Calculated properties

Crystal  Space group  Theory  Density [g/cm³]  Energy above competing phases [meV/atom]  Cohesive energy [eV/atom]  States at Fermi level [per eV per atom]  observed
Cu2S  Cmcm, No. 63  r²SCAN  5.44  20  3.78  0.03  Cu2S (chalcocite, P21/c): density = 5.8 g/cm³; Cu2S (phase not stated): cohesive energy = 3.55 eV per atom (heats of formation)